Simulation summary

compound	space group	functional	density of states within about 0.4 eV of the Fermi energy [states/eV per atom]
monoclinic SrCu₃Ge₂	C2/m	WC	0.397